Computed values

HSE06 hybrid DFT run on monoclinic O2Zr (P21/c, monoclinic), Y_Zr-H_i pair, charge +1, spin 1/2, about C1 symmetry, nucleus: O with 3 Zr at 2.06 to 2.14 Å, 4.96 Å from the atom with the most spin (remark: a lower, rearranged state exists) finished: Fermi contact hyperfine coupling a_iso of ¹⁷O = -3.27 MHz, ¹⁷O dipolar hyperfine coupling T (A∥ = a_iso + 2T) = -3.72 MHz, ¹⁷O quadrupole coupling constant = 0.68 MHz, quadrupolar asymmetry parameter ηQ = 0.62, N↑ − N↓ in the atom's Voronoi cell = 0.021 electrons, s-projected spin magnetization within the atom's PAW sphere = 0.001 electrons
ωB97M-V//ωB97X-D3(BJ) run on abstraction reaction Ga(C2H5)3 + Cl → Ga(CH3CH)(C2H5)2 + HCl in the gas phase (remark: this method missed its lab check on activation energies; the saddle lies below the separated products) finished: enthalpy of activation at 298 K (doublet pathway, from separated reactants) = -57.9 kJ mol⁻¹
r2SCAN + T-matrix and Boltzmann transport run on zinc-blende AsIn, Mo_In, defect conc. 1E20/cm3, q = +1, 2 unpaired e⁻, excl. free-carrier scattering (remark: this method missed its lab check on dopants that give free carriers; leaves out scattering by the defect's spin or reorientation; the host's gap nearly or wholly closes in this functional) finished: κL (300 K, defect mass perturbation only) = 23.6 W/(m K)
PBEsol on HSE06 geometries run on rutile O2Sn, In_Sn-In_Sn pair, charge -1, spin 1/2, about Cs symmetry, nucleus: In with 6 O at 2.06 to 2.21 Å, part of the defect, 2.21 Å from the atom with the most spin finished: e²Qq/h of ¹¹⁵In = -86.5 MHz, N↑ − N↓ in the atom's Voronoi cell = -0.004 electrons
r2SCAN on r2SCAN+rVV10 geometries run on a-HfO2 functionalized with OH at 6.7 groups/nm², O atom (in C4H10O3P; bonded to H and P; donating an H bond to O) of reacted BuPO3H2 (split into C4H10O3P (on Hf) and H (on O)), at a coverage of 0.42/nm² (remark: one small patch, and a learned potential made the glass; other products may be lower) finished: ground-state QTAIM charge of O = -1.49 e, QTAIM charge of O in the presence of the core hole, including the hole's charge = -0.86 e, gain in QTAIM electron population of the adsorbate due to the core hole (exaggerates the charge transfer) = 0.19
r2SCAN meta-GGA run on N at the bcc W Σ19(116)[1-10] STGB, solute in interstitial positions, 1.62 per nm² of boundary area finished: nearest-neighbor N-W distance (shortest) = 2.05 Å, Bader partial charge on the N solute = -1.53 e, solute-induced expansion normal to the boundary (relative to the clean boundary) = 0.04 Å
HSE06 hybrid DFT run on alpha-Al2O3 (R-3c, rhombohedral), Mg_Al-N_O pair, charge +3, spin 1/2, about C1 symmetry, nucleus: Al with 5 O at 1.73 to 1.92 Å, 2.34 Å from the atom with the most spin finished: ²⁷Al quadrupolar coupling constant = -5.42 MHz, quadrupolar asymmetry parameter ηQ = 0.89, N↑ − N↓ in the atom's Voronoi cell = 0.009 electrons, l = 1 component of the spin population in the atom's PAW sphere = 0.001 electrons, d contribution to the site's PAW-sphere spin magnetisation = 0.004 electrons
HSE06 hybrid DFT run on sinoite (N2OSi2), Al_Si-Al_Si pair, charge +1, spin 3/2, about C1 symmetry, nucleus: Si with 1 O at 1.61 Å and 3 N at 1.71 to 1.74 Å, 1.74 Å from the atom with the most spin, mean of 2 alike finished: N↑ − N↓ in the atom's Voronoi cell = -0.003 electrons, s-projected spin magnetization within the atom's PAW sphere = -0.003 electrons, l = 1 component of the spin population in the atom's PAW sphere = -0.009 electrons, d contribution to the site's PAW-sphere spin magnetisation = 0.003 electrons
optB88-vdW//rev-vdW-DF2 run on reaction Rh(EtCp)(cod)* + H* → Rh(cod)* + EtCpH* on Rh(211), EtCpH: 1-ethylcyclopentadiene, cod: 1,5-cyclooctadiene (remark: the same calculation in rev-vdW-DF2 missed its lab check; an adsorbate's ring lies on the surface, and has nearly left its metal; the saddle is only one stage's, and another may be higher; a lower path, on which other bonds change too, may exist; the barrier may be far too high, as the path may not begin at the reactant's lowest pose; DFT didn't follow the whole path) finished: activation energy Ea (reference: reactants adsorbed separately) = 1.10 eV
G0W0@ωB97X-D3(BJ)//ωB97X-D3(BJ) run on gaseous AsMe3, name: trimethylarsine (remark: not checked against measurements) finished: negative of the energy of occupied level 7 relative to vacuum, counted from the highest, degenerate levels grouped = 22.2 eV, negative of the energy of occupied level 8 relative to vacuum, counted from the highest, degenerate levels grouped = 23.6 eV
r2SCAN meta-GGA run on diamond cubic Si, v_Si-Li_i pair, ground-state configuration in each charge state (remark: the spin is unsure) finished: lowest principal value of the force dipole tensor at defect charge q = +1, Fermi level at the top of the valence band (positive when it dilates the crystal) = -3.3 eV, median eigenvalue of Pij for q = +1 and EF = Ev (positive = lattice expansion) = 6.9 eV, largest elastic dipole eigenvalue at charge +1, Fermi energy at the valence-band maximum (positive if the lattice expands) = 6.9 eV
r2SCAN-D4//ωB97X-D3(BJ) run on the gas-phase dissociative electron attachment e⁻ + Mn(NH2)(CO)3 → Mn(CO)3⁻ + NH2 (remark: not checked against measurements; the double hybrid and the other functionals disagree; a ground state's spin is unsure) finished: thermodynamic threshold energy at 0 K = 1.76 eV
HSE06 ΔSCF on r2SCAN+rVV10 geometries run on clean (110) surface of GaAs, F atom (in F3S, which has no bond to the surface; bonded to S; F-S 1.57 Å; one of 2 alike) of reacted SF6 (split into F3S (with no bond to the surface) and 3 × F (on Ga)), at a coverage of 0.74/nm² (remark: not checked against measurements; other products may be lower; less sure, as electrons probably drifted into a level that the hole pulls down) finished: F 1s binding energy shift relative to F bonded to S in gas-phase SF6 = -1.72 eV
HSE06 hybrid DFT run on HfO4Zr (Pc, monoclinic), Al_Zr-W_Hf pair, polar orthorhombic phase, Hf and Zr in alternate (001) planes, charge -1, spin 1, about C1 symmetry, nucleus: O with 1 W at 2.10 Å, 2 Zr at 2.15 to 2.27 Å and 1 Hf at 2.25 Å, 2.1 Å from the atom with the most spin (remark: the sign means little, as η is near 1) finished: ¹⁷O quadrupole coupling constant = 1.48 MHz, quadrupolar asymmetry parameter ηQ = 0.93
DFT-LDA run on uncharged 180° domain wall in a CuInP2S6-type monolayer of CuGaP2Se6, started between two rows of mobile ions, two walls per 2 cells (remark: not checked against measurements; the wall may be at a saddle, and functionals differ widely) finished: domain wall formation energy (< 0 when stripe domains are lower in energy) = -6.13 meV/Å, maximum polar displacement within a domain as a fraction of the single-domain value = 1.03
LAK on r2SCAN geometries run on amorphous Ga-Zn oxide (Ga:Zn = 5:1), Ga atom (neighbours O at 1.86, 1.90, 1.99, 2.11, 2.22 and 2.22 Å; nearest metal Ga at 2.89 Å; 5.14 Å from the defect) at an O vacancy holding one H (charge 0; as H on metal; the missing O was bonded to 3 Ga; nearest metals Ga at 2.0 Å, Ga at 2.0 Å, Ga at 2.1 Å, Ga at 3.2 Å and Ga at 3.4 Å) (remark: a learned potential made the glass; it may ionize in a larger cell; this form is never the stable one in HSE06) finished: s-projected atomic spin population (PAW sphere) = 0.009 electrons, p contribution to the atom's net spin in its projector augmented-wave (PAW) sphere = 0.005 electrons, l = 2 spin population in the atom's PAW augmentation sphere = 0.000 electrons